{"formula": "LaRu3GeSi", "sg": "P6/mmm", "xc": "LDA", "remark": "doubtful: it includes the strain energy of another functional's geometry", "E − E(P-6c2 ordering) [meV atom⁻¹]": -2.964}